r²SCAN gives an H atom (neighbours Zn at 1.73 Å (which has 3 O), In at 1.90 Å (5 O); nearest O at 2.74 and 2.83 Å) at an O vacancy holding one H (charge 0; as H on metal; the missing O was bonded to 3 In; nearest metals In at 1.9 Å, In at 2.1 Å, In at 2.5 Å, Zn at 2.6 Å and In at 3.6 Å) in amorphous In-Ga-Zn oxide (In:Ga:Zn = 3:1:1) (remark: not checked against measurements; a learned potential made the glass; this form is never the stable one in HSE06) a one-third of the trace of the ¹H hyperfine tensor of 124 MHz, a ¹H A-tensor principal value (smallest by absolute value) of 120 MHz, an intermediate-magnitude principal value of the ¹H hyperfine tensor of 122 MHz and a principal ¹H hyperfine coupling constant of greatest magnitude of 130 MHz.
a mean-field microkinetic model on r2SCAN+rVV10//rev-vdW-DF2 (worse than guessing on published processes) gives thermal ALD of TiSi on Si-terminated TiSi(210) (axes b < c < a) from TiCl4, then SiH3N(CH3)2 (doses: 10 Pa for 2 s then 100 Pa for 10 s, with 5 s purges) (remark: this model missed its lab check; saturation is unsure, as dense layers rebuild the surface; no growth of TiSi; that may be false, as this functional puts deposition too far uphill) a net Si loading per cycle at T = 100 °C of 0.00 atoms/nm², a net Ti loading per cycle at T = 100 °C of 0.00 atoms/nm², a net Si loading per cycle at T = 200 °C of 0.00 atoms/nm² and a net Ti loading per cycle at T = 200 °C of 0.00 atoms/nm².